Calculated properties

crystal & symmetry & system & functional & result \\
\hline
ZrSrBaS$_{4}$ & #11 & - & MACE-MPA-0 (machine-learned potential) & lowest optical-branch frequency at the BZ center (negative for an imaginary mode) -69.17 cm⁻¹ \\
hexagonal Be$_{3}$N$_{2}$ & - & - & PBEsol & lowest optical-branch frequency at the BZ center (negative for an imaginary mode) 240.7 cm⁻¹; one-third of the trace of the high-frequency dielectric tensor 4.848; n$_{avg}$ (long-wavelength limit, mean over directions) 2.202; n$_{e}$ − n$_{o}$ 0.208 \\
Cu2ZnGeTe4 & I-4 & +2% uniaxial strain along [100] & PBEsol & lowest optical-branch frequency at the BZ center (negative for an imaginary mode) 53.01 cm⁻¹ \\
Cd3Zn3S2Se4 & Cm & - & r2SCAN & lowest optical-branch frequency at the BZ center (negative for an imaginary mode) 40.38 cm⁻¹; one-third of the trace of the high-frequency dielectric tensor 6.049; n$_{avg}$ (long-wavelength limit, mean over directions) 2.459 \\
HfSeH$_{2}$ & #160 & -1.5% (0001) biaxial strain & vdW-DF3-opt1 & lowest optical-branch frequency at the BZ center (negative for an imaginary mode) 173.4 cm⁻¹ \\
IrMo$_{2}$Si$_{3}$ & #123 & biaxially strained by +3% in the (110) plane, cell otherwise fixed & HSE06 & lowest optical-branch frequency at the BZ center (negative for an imaginary mode) -33.13 cm⁻¹ \\
RbIO$_{3}$ & #160 & - & r2SCAN & lowest optical-branch frequency at the BZ center (negative for an imaginary mode) 77.84 cm⁻¹; one-third of the trace of the high-frequency dielectric tensor 3.316; n$_{avg}$ (long-wavelength limit, mean over directions) 1.821; n$_{e}$ − n$_{o}$ -0.133 \\
Li2Pb2S3 & C2/m & - & PBEsol & lowest optical-branch frequency at the BZ center (negative for an imaginary mode) 46.89 cm⁻¹ \\
ZrCl$_{4}$ & #121 & 4 GPa & rVV10 & lowest optical-branch frequency at the BZ center (negative for an imaginary mode) 84.99 cm⁻¹ \\
GaCuPdBa & #160 & - & HSE06 & lowest optical-branch frequency at the BZ center (negative for an imaginary mode) 43.47 cm⁻¹ \\
NiMo & #51 & [001], [100] shear strain component = +4.5% & PBEsol & lowest optical-branch frequency at the BZ center (negative for an imaginary mode) 71.26 cm⁻¹ \\
NbTa$_{4}$HfC$_{6}$ & #156 & - & PET-MAD-S 1.6 (machine-learned potential) & lowest optical-branch frequency at the BZ center (negative for an imaginary mode) 70.25 cm⁻¹ \\